Computed values

| Formula | System | Method | Remark | Result |
|---|---|---|---|---|
| a-In–Ga–Zn–O with cation ratio In:Ga:Zn = 2:1:1 | O atom (bonded to 2 In and 1 Zn; 3.07 Å from the defect) at an O vacancy (charge +2; the missing O was bonded to 2 In and 1 Ga; nearest metals In at 2.2 Å, Ga at 2.7 Å, Zn at 2.7 Å, In at 2.7 Å and Zn at 3.0 Å) | DFT (r2SCAN) | not checked against measurements; a learned potential made the glass; without the cell's charged background, about 0.2 eV higher per unit of positive charge; with the core hole its sign may differ | initial-state O 1s core-level shift (CLS) from the mean O binding energy in the defect-free film -0.22 eV; initial-state O 1s core-level shift (CLS) from the same atom's binding energy in the pristine structure 0.38 eV |
| elementary step CH$_{2}$C(O)O* + O* → CHC(O)O* + OH* on Rh(211) | - | rev-vdW-DF2 | - | d$_{TS}$(C-H), breaking bond 1.43 Å; H-O bond length in the transition state (forming bond) 1.25 Å; rigid-slab imaginary frequency at the first-order saddle point, given as a positive number 1616 cm^-1; Bader charge on the adsorbate in the transition state (net) -1.42 e; ZPE correction to the forward barrier -0.17 eV |
| EtCOOH adsorbed on α-cristobalite SiO2(101) with 4.9 single silanols per nm² | coverage 0.61 per nm², intact | r2SCAN+rVV10 | - | shortest H···O hydrogen-bond distance (surface O-H donor) 1.70 Å; largest-magnitude change in C-O bond length on adsorption (signed) -0.038 Å; largest-magnitude change in O-H bond length on adsorption (signed) 0.022 Å |
| a-In–Ga–Zn–O with cation ratio In:Ga:Zn = 2:2:1 | O atom (bonded to 3 In at 2.01 to 2.13 Å), defect-free quenched configuration #1 | HSE06 on r2SCAN geometries | such values missed their lab check; a learned potential made the glass | electric quadrupole coupling constant C_Q of the O-17 nucleus 4.78 MHz |
| the gas-phase reaction SnH3(OtBu) → SnH2 + tBuOH | - | transition-state theory on ωB97M-V//PBE0-D3(BJ) | not checked against measurements | log10 of the high-pressure-limit rate constant in s⁻¹ at 200 °C -8.9; log10 of the high-pressure-limit rate constant in s⁻¹ at 300 °C -5.0; log10 of the high-pressure-limit rate constant in s⁻¹ at 400 °C -2.3 |
| Ruddlesden-Popper form of Sr$_{3}$Ti$_{2}$O$_{7}$ | (001) epilayer with 0% biaxial strain, sp. gr. I4/mmm | HSE06 on r2SCAN+rVV10 geometries | not checked against measurements | calculated band gap E$_{g}$ 3.5 eV |
| gas-phase reaction AlEt2Cl → AlHEtCl + C2H4 | - | transition-state theory on ωB97M(2)//PBE0-D3(BJ) | not checked against measurements | log10 of the high-pressure-limit rate constant in s⁻¹ at 200 °C -3.5; log10 of the high-pressure-limit rate constant in s⁻¹ at 300 °C -0.6; log10 of the high-pressure-limit rate constant in s⁻¹ at 400 °C 1.4 |
| a-In–Ga–Zn–O with cation ratio In:Ga:Zn = 3:1:1 | O atom (bonded to 2 In and 1 Ga; 3.77 Å from the defect) at interstitial H (charge -1; as H on metal; nearest metals In at 1.8 Å, Ga at 1.8 Å, In at 3.1 Å, Ga at 3.1 Å and In at 3.4 Å) | LAK on r2SCAN geometries | such values missed their lab check; a learned potential made the glass; usually not the lowest form at this charge; the sign means little, as η is near 1 | electric quadrupole coupling constant C_Q of the O-17 nucleus -3.92 MHz |